Calculated properties

compound & system & method & electronic density of states near the Fermi level (within about 0.2 eV) [states/eV per atom] \\
\hline
rhombohedral nickel subsulphide & (10$\bar{1}$1) slab, t$_{film}$ = 12.2 Å & r²SCAN & 0.519 \\